[DD-r²SCAN] monoclinic HfO2 (space group P21/c), Y on Hf's site next to a vacancy of O, in its lowest form at each charge (remark: not checked against measurements): lowest principal value of the elastic dipole (positive if it expands the crystal) (charge -1, Fermi level at the valence band top) = 2.7 eV, middle principal value of the elastic dipole (positive if it expands the crystal) (charge -1, Fermi level at the valence band top) = 6.0 eV, highest principal value of the elastic dipole (positive if it expands the crystal) (charge -1, Fermi level at the valence band top) = 11.7 eV
[DFT-HSE06] monoclinic gallia, magnesium–calcium defect pair (Mg_Ga–Ca_Ga), in its lowest form at each charge (remark: the pair may not be bound; the supercell may bias an open shell's anisotropy; not checked against measurements): lowest principal value of the elastic dipole (positive if it expands the crystal) (charge -1, Fermi level at the valence band top) = 16.9 eV, middle principal value of the elastic dipole (positive if it expands the crystal) (charge -1, Fermi level at the valence band top) = 18.5 eV, highest principal value of the elastic dipole (positive if it expands the crystal) (charge -1, Fermi level at the valence band top) = 22.6 eV
[DD-r²SCAN] hafnium zirconate (space group Pc, monoclinic), silicon–silicon defect pair (Si_Hf–Si_Hf), an ordered alloy, in its lowest form at each charge (remark: not checked against measurements): lowest principal value of the elastic dipole (positive if it expands the crystal) (charge 0) = -29.3 eV, middle principal value of the elastic dipole (positive if it expands the crystal) (charge 0) = -15.9 eV, highest principal value of the elastic dipole (positive if it expands the crystal) (charge 0) = 6.9 eV
[DD-r²SCAN] wurtzite gallium mononitride (space group P63mc, hexagonal), phosphorus–beryllium defect pair (P_N–Be_Ga), in its lowest form at each charge (remark: not checked against measurements): lowest principal value of the elastic dipole (positive if it expands the crystal) (charge +1, Fermi level at the valence band top) = -3.2 eV, middle principal value of the elastic dipole (positive if it expands the crystal) (charge +1, Fermi level at the valence band top) = 12.0 eV, highest principal value of the elastic dipole (positive if it expands the crystal) (charge +1, Fermi level at the valence band top) = 19.0 eV
[DFT-HSE06] hafnon (hafnium(IV) silicate), hydrogen–yttrium defect pair (H_i–Y_Hf), in its lowest form at each charge (remark: not checked against measurements): lowest principal value of the elastic dipole (positive if it expands the crystal) (charge 0) = 11.4 eV, middle principal value of the elastic dipole (positive if it expands the crystal) (charge 0) = 14.4 eV, highest principal value of the elastic dipole (positive if it expands the crystal) (charge 0) = 16.3 eV
[DFT-HSE06] C (space group Fd-3m), Hf on C's site, in its lowest form at each charge: lowest principal value of the elastic dipole (positive if it expands the crystal) (charge 0) = 21.8 eV, middle principal value of the elastic dipole (positive if it expands the crystal) (charge 0) = 58.1 eV, highest principal value of the elastic dipole (positive if it expands the crystal) (charge 0) = 58.1 eV
[DFT-HSE06] diamond-cubic germanium (space group Fd-3m, cubic), antimony–indium defect pair (Sb_Ge–In_Ge), in its lowest form at each charge: lowest principal value of the elastic dipole (positive if it expands the crystal) (charge 0) = 9.2 eV, middle principal value of the elastic dipole (positive if it expands the crystal) (charge 0) = 10.4 eV, highest principal value of the elastic dipole (positive if it expands the crystal) (charge 0) = 10.4 eV
[DFT-HSE06] rhombohedral lanthanum aluminum oxide, interstitial arsenic atom (As_i), in the lowest form on its migration path (remark: rough, as the host's stress is far from linear; depends on the cell's size; a rival form or path lies close; not checked against measurements): lowest principal value of the elastic dipole (positive if it expands the crystal) (charge -1, Fermi level at the valence band top) = 34.4 eV, middle principal value of the elastic dipole (positive if it expands the crystal) (charge -1, Fermi level at the valence band top) = 39.4 eV, highest principal value of the elastic dipole (positive if it expands the crystal) (charge -1, Fermi level at the valence band top) = 54.4 eV
[DD-r²SCAN] 4H-carborundum, vanadium incorporated on the silicon sublattice paired with magnesium incorporated on the silicon sublattice, in its lowest form at each charge (remark: not checked against measurements): lowest principal value of the elastic dipole (positive if it expands the crystal) (charge -1, Fermi level at the valence band top) = 12.8 eV, middle principal value of the elastic dipole (positive if it expands the crystal) (charge -1, Fermi level at the valence band top) = 14.5 eV, highest principal value of the elastic dipole (positive if it expands the crystal) (charge -1, Fermi level at the valence band top) = 15.0 eV
[DD-r²SCAN] α-aluminium oxide (space group R-3c, rhombohedral), osmium incorporated on the aluminum sublattice (Os_Al), in its lowest form at each charge (remark: not checked against measurements): lowest principal value of the elastic dipole (positive if it expands the crystal) (charge -1, Fermi level at the valence band top) = 9.9 eV, middle principal value of the elastic dipole (positive if it expands the crystal) (charge -1, Fermi level at the valence band top) = 18.9 eV, highest principal value of the elastic dipole (positive if it expands the crystal) (charge -1, Fermi level at the valence band top) = 18.9 eV
[DFT-HSE06] rutile SnO2 (space group P42/mnm), Mo on Sn's site, in its lowest form at each charge (remark: not checked against measurements): lowest principal value of the elastic dipole (positive if it expands the crystal) (charge +2, Fermi level at the valence band top) = -11.2 eV, middle principal value of the elastic dipole (positive if it expands the crystal) (charge +2, Fermi level at the valence band top) = -7.1 eV, highest principal value of the elastic dipole (positive if it expands the crystal) (charge +2, Fermi level at the valence band top) = 0.6 eV
[DFT-HSE06] wurtzite AlN (space group P63mc), B on Al's site next to Be on Al's site, in its lowest form at each charge (remark: not checked against measurements): lowest principal value of the elastic dipole (positive if it expands the crystal) (charge -1, Fermi level at the valence band top) = -23.7 eV, middle principal value of the elastic dipole (positive if it expands the crystal) (charge -1, Fermi level at the valence band top) = -16.0 eV, highest principal value of the elastic dipole (positive if it expands the crystal) (charge -1, Fermi level at the valence band top) = -14.5 eV
[DFT-HSE06] sinoite (disilicon dinitride oxide), interstitial tungsten atom (W_i), in the lowest form on its migration path (remark: the supercell may bias an open shell's anisotropy; not checked against measurements): lowest principal value of the elastic dipole (positive if it expands the crystal) (charge +2, Fermi level at the valence band top) = -11.4 eV, middle principal value of the elastic dipole (positive if it expands the crystal) (charge +2, Fermi level at the valence band top) = -2.2 eV, highest principal value of the elastic dipole (positive if it expands the crystal) (charge +2, Fermi level at the valence band top) = 5.5 eV
[DD-r²SCAN] B1 magnesium monoxide, lithium–lithium defect pair (Li_Mg–Li_Mg), in its lowest form at each charge (remark: the supercell may bias an open shell's anisotropy; not checked against measurements): lowest principal value of the elastic dipole (positive if it expands the crystal) (charge 0) = -2.4 eV, middle principal value of the elastic dipole (positive if it expands the crystal) (charge 0) = 0.0 eV, highest principal value of the elastic dipole (positive if it expands the crystal) (charge 0) = 7.6 eV
[DFT-r2SCAN] quartz (silicon(IV) oxide) (space group P3221, trigonal), zirconium–tin defect pair (Zr_Si–Sn_Si), in its lowest form at each charge (remark: the supercell may bias an open shell's anisotropy; not checked against measurements): lowest principal value of the elastic dipole (positive if it expands the crystal) (charge +1, Fermi level at the valence band top) = -3.9 eV, middle principal value of the elastic dipole (positive if it expands the crystal) (charge +1, Fermi level at the valence band top) = 2.0 eV, highest principal value of the elastic dipole (positive if it expands the crystal) (charge +1, Fermi level at the valence band top) = 12.1 eV
[DFT-HSE06] monoclinic zirconium oxide, yttrium–magnesium defect pair (Y_Zr–Mg_Zr), in its lowest form at each charge (remark: the supercell may bias an open shell's anisotropy; not checked against measurements): lowest principal value of the elastic dipole (positive if it expands the crystal) (charge 0) = 2.7 eV, middle principal value of the elastic dipole (positive if it expands the crystal) (charge 0) = 5.4 eV, highest principal value of the elastic dipole (positive if it expands the crystal) (charge 0) = 12.8 eV
[DFT-r2SCAN] zinc-blende GaAs (space group F-43m), Ga on As's site next to Zn on Ga's site, in its lowest form at each charge: lowest principal value of the elastic dipole (positive if it expands the crystal) (charge 0) = -2.3 eV, middle principal value of the elastic dipole (positive if it expands the crystal) (charge 0) = 2.4 eV, highest principal value of the elastic dipole (positive if it expands the crystal) (charge 0) = 7.6 eV
[HSEsol] zirconium(IV) silicate (space group I41/amd, tetragonal), lanthanum–fluorine defect pair (La_Zr–F_O), in its lowest form at each charge (remark: not checked against measurements): lowest principal value of the elastic dipole (positive if it expands the crystal) (charge 0) = 22.3 eV, middle principal value of the elastic dipole (positive if it expands the crystal) (charge 0) = 24.1 eV, highest principal value of the elastic dipole (positive if it expands the crystal) (charge 0) = 27.3 eV
[DFT-HSE06] β-Si3N4 (space group P63/m), Al on Si's site next to C on N's site, in its lowest form at each charge (remark: the supercell may bias an open shell's anisotropy; not checked against measurements): lowest principal value of the elastic dipole (positive if it expands the crystal) (charge +1, Fermi level at the valence band top) = -4.2 eV, middle principal value of the elastic dipole (positive if it expands the crystal) (charge +1, Fermi level at the valence band top) = 12.2 eV, highest principal value of the elastic dipole (positive if it expands the crystal) (charge +1, Fermi level at the valence band top) = 18.3 eV
[DD-r²SCAN] c-boron monoarsenide, carbon–beryllium defect pair (C_As–Be_B), in its lowest form at each charge (remark: not checked against measurements): lowest principal value of the elastic dipole (positive if it expands the crystal) (charge 0) = -12.9 eV, middle principal value of the elastic dipole (positive if it expands the crystal) (charge 0) = -6.6 eV, highest principal value of the elastic dipole (positive if it expands the crystal) (charge 0) = -6.6 eV
[DFT-HSE06] boron nitride (space group F-43m, cubic), interstitial manganese atom (Mn_i), in the lowest form on its migration path (remark: a rival form or path lies close; not checked against measurements): lowest principal value of the elastic dipole (positive if it expands the crystal) (charge +2, Fermi level at the valence band top) = 22.7 eV, middle principal value of the elastic dipole (positive if it expands the crystal) (charge +2, Fermi level at the valence band top) = 32.7 eV, highest principal value of the elastic dipole (positive if it expands the crystal) (charge +2, Fermi level at the valence band top) = 58.2 eV
[DFT-HSE06] zinc telluride (space group F-43m, cubic), hydrogen–chlorine defect pair (H_i–Cl_Te), in its lowest form at each charge (remark: the pair may not be bound; not checked against measurements): lowest principal value of the elastic dipole (positive if it expands the crystal) (charge +2, Fermi level at the valence band top) = 7.8 eV, middle principal value of the elastic dipole (positive if it expands the crystal) (charge +2, Fermi level at the valence band top) = 9.1 eV, highest principal value of the elastic dipole (positive if it expands the crystal) (charge +2, Fermi level at the valence band top) = 10.2 eV
[DD-r²SCAN] hexagonal La2O3 (space group P-3m1), Hf on La's site next to a vacancy of La, in its lowest form at each charge (remark: the supercell may bias an open shell's anisotropy; not checked against measurements): lowest principal value of the elastic dipole (positive if it expands the crystal) (charge -3, Fermi level at the valence band top) = -0.1 eV, middle principal value of the elastic dipole (positive if it expands the crystal) (charge -3, Fermi level at the valence band top) = 7.3 eV, highest principal value of the elastic dipole (positive if it expands the crystal) (charge -3, Fermi level at the valence band top) = 8.4 eV
[DD-r²SCAN] gallium(III) antimonide-I, gallium–gallium defect pair (Ga_Sb–Ga_Sb), in its lowest form at each charge (remark: not checked against measurements): lowest principal value of the elastic dipole (positive if it expands the crystal) (charge -2, Fermi level at the valence band top) = -15.2 eV, middle principal value of the elastic dipole (positive if it expands the crystal) (charge -2, Fermi level at the valence band top) = -2.1 eV, highest principal value of the elastic dipole (positive if it expands the crystal) (charge -2, Fermi level at the valence band top) = -1.2 eV